{"formula": "BaCuF6", "sg": "R-3m", "xc": "PBEsol", "density ρ [g/cm3]": 4.781, "average nearest-neighbor distance ⟨dNN⟩ [Å]": 1.962, "cell parameter a [Å]": 7.387, "c-axis length [Å]": 6.941, "average Ba-site bond length (10 nearest neighbors) [Å]": 2.783}
{"formula": "Rb2PdF3I", "sg": "Amm2", "xc": "HSE06", "density ρ [g/cm3]": 4.456, "average nearest-neighbor distance ⟨dNN⟩ [Å]": 2.330, "cell parameter a [Å]": 4.001, "b [Å]": 10.70, "c-axis length [Å]": 8.029, "average Rb-site bond length (6 nearest neighbors) [Å]": 2.972}
{"formula": "AlIn₃P₂Sb₂", "sg": "Amm2, orthorhombic", "xc": "r2SCAN", "density ρ [g/cm3]": 4.891, "average nearest-neighbor distance ⟨dNN⟩ [Å]": 2.572}
{"formula": "CdAg₂GeS₃Te", "sg": "P1, triclinic", "xc": "HSE06", "density ρ [g/cm3]": 5.123, "average nearest-neighbor distance ⟨dNN⟩ [Å]": 2.397, "cell parameter a [Å]": 7.120, "b [Å]": 7.274, "c-axis length [Å]": 8.241}
{"formula": "AlScGe2O7", "sg": "C2", "xc": "r2SCAN", "density ρ [g/cm3]": 4.385, "average nearest-neighbor distance ⟨dNN⟩ [Å]": 1.791, "cell parameter a [Å]": 6.349, "b [Å]": 8.351, "c-axis length [Å]": 4.794, "lattice angle β of the conventional cell [deg]": 101.2}
{"formula": "Fe5Al3", "sg": "Immm", "xc": "PBEsol", "density ρ [g/cm3]": 6.719, "average nearest-neighbor distance ⟨dNN⟩ [Å]": 2.417, "cell parameter a [Å]": 5.624, "b [Å]": 7.946, "c-axis length [Å]": 7.968, "average Fe-site bond length (8 nearest neighbors) [Å]": 2.433}
{"formula": "InCu₂Co₃", "sg": "C2/m, monoclinic", "xc": "PBEsol", "density ρ [g/cm3]": 9.417, "average nearest-neighbor distance ⟨dNN⟩ [Å]": 2.485, "cell parameter a [Å]": 8.354, "b [Å]": 3.575, "c-axis length [Å]": 5.292, "lattice angle β of the conventional cell [deg]": 110.9}
{"formula": "Cu₂Mn", "sg": "Immm, orthorhombic", "xc": "PBEsol", "density ρ [g/cm3]": 8.402, "average nearest-neighbor distance ⟨dNN⟩ [Å]": 2.525, "cell parameter a [Å]": 2.740, "b [Å]": 3.377, "c-axis length [Å]": 7.777, "average Mn-site bond length (12 nearest neighbors) [Å]": 2.578}
{"formula": "GaNCl", "sg": "C2/m, monoclinic", "xc": "rVV10", "density ρ [g/cm3]": 2.508, "average nearest-neighbor distance ⟨dNN⟩ [Å]": 2.170, "cell parameter a [Å]": 5.901, "b [Å]": 5.896, "c-axis length [Å]": 9.494, "lattice angle β of the conventional cell [deg]": 107.2}
{"formula": "Ni₂Se₃", "sg": "P2₁/m, monoclinic", "xc": "r2SCAN", "density ρ [g/cm3]": 6.710, "average nearest-neighbor distance ⟨dNN⟩ [Å]": 2.391, "cell parameter a [Å]": 6.141, "b [Å]": 3.575, "c-axis length [Å]": 8.205, "lattice angle β of the conventional cell [deg]": 103.3}
{"formula": "AlAg₂BaSe₄", "sg": "I4̄2m, tetragonal", "xc": "r2SCAN", "density ρ [g/cm3]": 5.545, "average nearest-neighbor distance ⟨dNN⟩ [Å]": 2.581, "cell parameter a [Å]": 7.129, "c-axis length [Å]": 8.200, "average Al-site bond length (4 nearest neighbors) [Å]": 2.390}
{"formula": "V4WIn3", "sg": "P4/mmm", "xc": "PBEsol", "density ρ [g/cm3]": 9.379, "average nearest-neighbor distance ⟨dNN⟩ [Å]": 2.733, "cell parameter a [Å]": 3.132, "c-axis length [Å]": 13.22, "mean radius of the first coordination shell around the vanadium site [Å]": 2.881}
{"formula": "Pb3Zn4Se7", "sg": "Cm", "xc": "HSE06", "density ρ [g/cm3]": 5.875, "average nearest-neighbor distance ⟨dNN⟩ [Å]": 2.548, "cell parameter a [Å]": 13.86, "b [Å]": 4.152, "c-axis length [Å]": 14.10, "lattice angle β of the conventional cell [deg]": 90.69}
{"formula": "Ti2P", "sg": "Pnma", "xc": "PBEsol", "density ρ [g/cm3]": 4.886, "average nearest-neighbor distance ⟨dNN⟩ [Å]": 2.468, "cell parameter a [Å]": 6.415, "b [Å]": 3.397, "c-axis length [Å]": 7.904, "mean radius of the first coordination shell around the titanium site [Å]": 2.817, "experiment": "Ti2P (phase not stated): density 4.67 g/cm³ (X-ray)"}
{"formula": "Ta2Nb2Ru5", "sg": "Immm", "xc": "r2SCAN", "density ρ [g/cm3]": 12.50, "average nearest-neighbor distance ⟨dNN⟩ [Å]": 2.646, "cell parameter a [Å]": 3.973, "b [Å]": 8.385, "c-axis length [Å]": 8.400, "average Ru-site bond length (12 nearest neighbors) [Å]": 2.761}
{"formula": "Ga4AlB3As8", "sg": "Pmm2", "xc": "r2SCAN", "density ρ [g/cm3]": 5.070, "average nearest-neighbor distance ⟨dNN⟩ [Å]": 2.268, "cell parameter a [Å]": 3.754, "b [Å]": 7.535, "c-axis length [Å]": 10.86, "mean radius of the first coordination shell around the arsenic site [Å]": 2.311}
{"formula": "NiPtBa₂S₆", "sg": "Fm3̄m, cubic", "xc": "r2SCAN", "density ρ [g/cm3]": 5.604, "average nearest-neighbor distance ⟨dNN⟩ [Å]": 2.542, "cell parameter a [Å]": 9.488, "average S-site bond length (2 nearest neighbors) [Å]": 2.372}
{"formula": "AlCu₂Au", "sg": "P2₁/m, monoclinic", "xc": "r2SCAN", "density ρ [g/cm3]": 10.56, "average nearest-neighbor distance ⟨dNN⟩ [Å]": 2.540, "cell parameter a [Å]": 5.301, "b [Å]": 3.878, "c-axis length [Å]": 5.396, "lattice angle β of the conventional cell [deg]": 95.97}
{"formula": "Mg₇S₅SeTe", "sg": "R3m, rhombohedral", "xc": "r2SCAN", "density ρ [g/cm3]": 3.338, "average nearest-neighbor distance ⟨dNN⟩ [Å]": 2.654, "cell parameter a [Å]": 3.778, "c-axis length [Å]": 64.84, "average Mg-site bond length (6 nearest neighbors) [Å]": 2.674}
{"formula": "FeCoO4", "sg": "Imm2", "xc": "PBEsol", "density ρ [g/cm3]": 5.796, "average nearest-neighbor distance ⟨dNN⟩ [Å]": 1.827, "cell parameter a [Å]": 6.010, "b [Å]": 6.032, "c-axis length [Å]": 5.651, "average Co-site bond length (6 nearest neighbors) [Å]": 1.842}
{"formula": "BiSn₆As", "sg": "R3m, rhombohedral", "xc": "PBEsol", "density ρ [g/cm3]": 7.562, "average nearest-neighbor distance ⟨dNN⟩ [Å]": 2.893, "cell parameter a [Å]": 8.644, "c-axis length [Å]": 10.14, "average Sn-site bond length (6 nearest neighbors) [Å]": 3.089}
{"formula": "HgCd₇S₆Se₂", "sg": "P3m1, trigonal", "xc": "HSE06", "density ρ [g/cm3]": 5.245, "average nearest-neighbor distance ⟨dNN⟩ [Å]": 2.573, "cell parameter a [Å]": 4.219, "c-axis length [Å]": 27.47, "average Hg-site bond length (4 nearest neighbors) [Å]": 2.619}
{"formula": "Mo₅Nb₂", "sg": "R3̄m, rhombohedral", "xc": "r2SCAN", "density ρ [g/cm3]": 9.705, "average nearest-neighbor distance ⟨dNN⟩ [Å]": 2.726, "cell parameter a [Å]": 4.510, "c-axis length [Å]": 19.40, "average Nb-site bond length (14 nearest neighbors) [Å]": 2.954}
{"formula": "Pb₄MgS₂Se₃", "sg": "R3m, rhombohedral", "xc": "r2SCAN", "density ρ [g/cm3]": 5.662, "average nearest-neighbor distance ⟨dNN⟩ [Å]": 2.731, "cell parameter a [Å]": 4.125, "c-axis length [Å]": 68.90, "average Pb-site bond length (4 nearest neighbors) [Å]": 2.968}
{"formula": "Fe3In2Si4", "sg": "Cmcm", "xc": "r2SCAN", "density ρ [g/cm3]": 6.826, "average nearest-neighbor distance ⟨dNN⟩ [Å]": 2.395, "cell parameter a [Å]": 3.657, "b [Å]": 12.96, "c-axis length [Å]": 10.46, "average In-site bond length (11 nearest neighbors) [Å]": 2.783}
{"formula": "CmSe2", "sg": "Fm-3m", "xc": "PBEsol", "density ρ [g/cm3]": 8.723, "average nearest-neighbor distance ⟨dNN⟩ [Å]": 2.926, "cell parameter a [Å]": 6.756, "average Se-site bond length (4 nearest neighbors) [Å]": 2.926}
{"formula": "TaS2", "sg": "Pa-3", "xc": "r²SCAN+D3(BJ)", "density ρ [g/cm3]": 7.404, "average nearest-neighbor distance ⟨dNN⟩ [Å]": 2.473, "cell parameter a [Å]": 6.035, "minimum pair distance r_min around Ta sites [Å]": 2.473, "experiment": "TaS2 (hexagonal, P63/mmc): density 6.86 g/cm³"}
{"formula": "Ni₅CuCo₆", "sg": "Immm, orthorhombic", "xc": "r2SCAN", "density ρ [g/cm3]": 9.155, "average nearest-neighbor distance ⟨dNN⟩ [Å]": 2.423, "cell parameter a [Å]": 3.479, "b [Å]": 7.283, "c-axis length [Å]": 10.17, "average Cu-site bond length (12 nearest neighbors) [Å]": 2.493}
{"formula": "C₃IN", "sg": "P2₁/m, monoclinic", "xc": "HSE06+D3", "density ρ [g/cm3]": 2.542, "average nearest-neighbor distance ⟨dNN⟩ [Å]": 1.343, "cell parameter a [Å]": 5.550, "b [Å]": 6.836, "c-axis length [Å]": 6.108, "lattice angle β of the conventional cell [deg]": 93.87}
{"formula": "HgZn4S3Se2", "sg": "I-4m2", "xc": "PBEsol", "density ρ [g/cm3]": 5.508, "average nearest-neighbor distance ⟨dNN⟩ [Å]": 2.388, "cell parameter a [Å]": 3.921, "c-axis length [Å]": 28.09, "average Hg-site bond length (4 nearest neighbors) [Å]": 2.626}
{"formula": "Ni₄ZrS₄", "sg": "I4̄2m, tetragonal", "xc": "r2SCAN", "density ρ [g/cm3]": 5.045, "average nearest-neighbor distance ⟨dNN⟩ [Å]": 2.219, "cell parameter a [Å]": 5.358, "c-axis length [Å]": 10.42, "average Zr-site bond length (4 nearest neighbors) [Å]": 2.412}
{"formula": "AlNb₂ZrC₂", "sg": "P6₃/mmc, hexagonal", "xc": "r2SCAN", "density ρ [g/cm3]": 6.439, "average nearest-neighbor distance ⟨dNN⟩ [Å]": 2.320, "cell parameter a [Å]": 3.183, "c-axis length [Å]": 19.28, "average Zr-site bond length (6 nearest neighbors) [Å]": 2.339}